Calculated properties

Calculations on cubic Lu2Si2O7 (lutetium disilicate) (Fd-3m, no. 227) with r²SCAN yield a mean electron effective mass of 1.22 electron masses.